formula, space group, case, theory, result
Hf5Pd3, "P4/mmm, #123", -, PBEsol, density of states within about 0.2 eV of the Fermi level 0.814 states/eV per atom; shear modulus (Hill average) 50.63 GPa; Young's modulus (Hill average) 136.3 GPa; elastic constant C11 205.5 GPa; elastic constant C12 100.8 GPa; elastic constant C13 132.4 GPa
(110)-oriented Heusler MgPd2Sb surface, -, 4.6 Å thick, PBEsol, density of states within about 0.2 eV of the Fermi level 0.408 states/eV per atom